Ta₂MoLi [Fm3̄m] was studied in DFT (r2SCAN) (remark: doubtful), where its mean Fermi velocity equals 3.992 10⁵ m/s. Within DFT-PBEsol, InGaPAs [P3m1] (+0.75% axial strain in the [0001] direction) is found to have a lowest optical phonon at the zone centre (negative if imaginary) of 52.94 cm⁻¹. anatase TiO₂ [I4₁/amd] (+1% (001) biaxial strain) was studied in DFT-PBEsol, where its lattice constant a equals 3.807 Å, its lattice constant c equals 9.412 Å, its density equals 3.888 g/cm³, its mean distance to the nearest neighbour equals 1.942 Å, its shortest distance from O to its first shell of neighbours equals 1.942 Å and its longest distance from O to its first shell of neighbours equals 1.971 Å. In experiments on unstrained TiO2 (anatase, I41/amd), a = 3.785, c = 9.514 Å and the density is 3.9 g/cm³ (specific gravity). Zn₃S₂Se [P3m1] (external pressure of 6 GPa) was studied in SevenNet-0 (machine-learned potential) (remark: without LO-TO splitting), where its highest zone-center phonon frequency equals 314 cm-1. Li₂Mn₃F₈ [R3̄m] was studied in DFT (LDA), where its net magnetic moment equals 1.15 μB/atom. L10 NiCu was studied in DFT-PBEsol, where its lattice constant a equals 2.466 Å, its lattice constant c equals 3.550 Å, its density equals 9.402 g/cm³ and its mean distance to the nearest neighbour equals 2.466 Å. Within DFT (r2SCAN), Cd2HgSTe2 [Imm2] is found to have a volume of 31.9 Å³/atom. Within PBEsol+D3(BJ), Janus SnSSe [P3m1] (-1.2% (0001) biaxial strain) is found to have a volume of 22.2 Å³/atom. Within DFT-PBEsol, Sc₂InBN₄ [P2/m] is found to have a density of 4.469 g/cm³, a mean distance to the nearest neighbour of 1.760 Å, a lattice constant a of 5.355 Å, a lattice constant b of 3.352 Å, a lattice constant c of 5.645 Å and a β of the conventional cell of 95.28 °. Within r2SCAN+rVV10, Cd₃MnTe₄ [Pmm2] (+4.5% (001) biaxial strain) is found to have a net magnetic moment of 0.00 μB/atom. Within hybrid DFT (HSE06), Li₂SnWO₆ [P4/m] (external pressure of 10 GPa) is found to have a computed smallest direct gap of 3.897 eV. Within DFT (r2SCAN), Pt₂Pd₃Ge₂Si₃ [P3m1] is found to have a formation energy of -0.19 eV/atom.